Ni2RhAl3 (space group No. 123) | DFT-r2SCAN | E_form -0.84 eV per atom
V2RuB2 (space group P4/mnc) | DFT-PBE | E_form -0.62 eV per atom
YScAlN3 (space group P3m1) | DFT-PBE (remark: doubtful: it includes the strain energy of another functional's geometry) | E_form -1.46 eV per atom
YSc4GaN6 (space group Cm) | DFT-r2SCAN | E_form -1.76 eV per atom